{"compound": "O-vacancy defect near the interface of an amorphous SiO2 film on amorphous InGaZnO4 (model #2)", "system": "1.2 Å into the amorphous InGaZnO4 from interface 1, at a site bonded to 1 In + 2 Zn", "method": "TASK", "remark": "one site in one model; one charge is only metastable; the glass itself may hold the carrier; the defect moves or rebonds away from this site; a nearby site is lower; not converged with the cell's size; a lower structure may be missing; the same calculation in HSE06 missed its lab check", "(+2/+1) charge transition level above the a-InGaZnO4 VBM [eV]": 3.09}
{"compound": "an O vacancy near the interface of amorphous Al2O3 on amorphous InGaZnO4", "system": "2.4 Å into the amorphous InGaZnO4 from interface 1, at a site bonded to 2 Ga + 1 Zn", "method": "HISS", "remark": "one site in one model; a metastable level in HSE06; the glass itself may hold the carrier; the same calculation in HSE06 missed its lab check", "(+1/0) charge transition level above the a-InGaZnO4 VBM [eV]": 2.93}
{"compound": "extra O atom at an interstitial site near the amorphous HfO2/amorphous InGaZnO4 interface", "system": "1.4 Å into the amorphous InGaZnO4 from interface 1, bonded to 1 O at charge +2, bonded to 1 Ga + 3 Zn at charge -2", "method": "HISS", "remark": "one site in one model; a metastable level in HSE06; includes a wider rearrangement of the stack; the defect moves or rebonds away from this site; not converged with the cell's size; the same calculation in HSE06 missed its lab check", "(+2/+1) charge transition level above the a-InGaZnO4 VBM [eV]": 2.47}